DFT results

r²SCAN predicts that Mn2FeGe [P4/mmm, #123] (remark: doubtful: it relaxed to a cell whose proportions differ from the given one's by over 8%) has a near-Fermi-level density of states (DOS, window half-width ≈ 0.4 eV) of 0.585 states/eV per atom, a spin polarization ratio near the Fermi energy of -16.48 % and a maximum site-projected spin moment of 3.124 μB.

r²SCAN predicts that Y4Al5Zn [Amm2, #38] has a near-Fermi-level density of states (DOS, window half-width ≈ 0.4 eV) of 0.636 states/eV per atom and an alloy formation enthalpy from the Cmcm parent compounds Y2Al3 and Y2Zn3 of -6.532 meV per atom.

HSE gives a copper-on-manganese substitution in MnGa4 [R-3m, #166] (site fraction 1/6) a near-Fermi-level density of states (DOS, window half-width ≈ 0.4 eV) of 0.280 states/eV per atom, a spin polarization ratio near the Fermi energy of 15.69 %, a net spin magnetic moment per cell of 3.259 μB and a maximum site-projected spin moment of 2.856 μB.

vdW-DF2 predicts that Ba6PdAg5 [C2/m] has a near-Fermi-level density of states (DOS, window half-width ≈ 0.4 eV) of 0.825 states/eV per atom.

BEEF-vdW predicts that a neutral titanium-on-copper antisite defect in Ti2CuAl3 [R-3m, #166] (periodic cell with 48 atoms) has a near-Fermi-level density of states (DOS, window half-width ≈ 0.4 eV) of 0.894 states/eV per atom.

OFR2 gives Pt7Cu5 [P4mm] a near-Fermi-level density of states (DOS, window half-width ≈ 0.4 eV) of 1.008 states/eV per atom.

HSE predicts that Zr3Pd2Zn7 [C2/m, #12] has a near-Fermi-level density of states (DOS, window half-width ≈ 0.4 eV) of 0.691 states/eV per atom.

GGA-PBEsol gives MgHg2MnTe4 [P-4m2] a near-Fermi-level density of states (DOS, window half-width ≈ 0.4 eV) of 0.083 states/eV per atom, a spin polarization ratio near the Fermi energy of 33.60 % and a maximum site-projected spin moment of 4.309 μB.

GGA-PBEsol predicts that P substituting for As in Cu2AsO4 [I41/amd] (1 in 4) has a near-Fermi-level density of states (DOS, window half-width ≈ 0.4 eV) of 0.336 states/eV per atom, a spin polarization ratio near the Fermi energy of -67.58 %, a net spin magnetic moment per cell of 3.984 μB and a maximum site-projected spin moment of 0.363 μB.

r²SCAN+rVV10 gives Ni3CuAl4 [Im-3m, #229] a near-Fermi-level density of states (DOS, window half-width ≈ 0.4 eV) of 0.334 states/eV per atom.

BEEF-vdW predicts that NbRhNi4 [F-43m, #216] has a near-Fermi-level density of states (DOS, window half-width ≈ 0.4 eV) of 1.274 states/eV per atom.

vdW-DF2 gives AuAl7 [Fm-3m, #225] (remark: doubtful) a near-Fermi-level density of states (DOS, window half-width ≈ 0.4 eV) of 0.414 states/eV per atom.

OFR2 predicts that a neutral strontium-on-niobium antisite defect in Sr3Nb4O12 [Im-3, #204] (periodic cell with 38 atoms) has a near-Fermi-level density of states (DOS, window half-width ≈ 0.4 eV) of 0.084 states/eV per atom.

GGA-PBEsol predicts that Ag substituting for Bi in USbBi [P4/nmm] (1 in 8) has a near-Fermi-level density of states (DOS, window half-width ≈ 0.4 eV) of 2.240 states/eV per atom, a net spin magnetic moment per cell of 0.001 μB and a maximum site-projected spin moment of 1.947 μB.

r²SCAN+SOC gives As substituting for Ge (site 1 of 2) in SrMgRh2Ge2 [P4mm] (1 in 8) a near-Fermi-level density of states (DOS, window half-width ≈ 0.4 eV) of 0.385 states/eV per atom.

r²SCAN+rVV10 gives a neutral iridium-on-nickel antisite defect in CaIrNi [C2/m, #12] (periodic cell with 36 atoms) a near-Fermi-level density of states (DOS, window half-width ≈ 0.4 eV) of 0.670 states/eV per atom.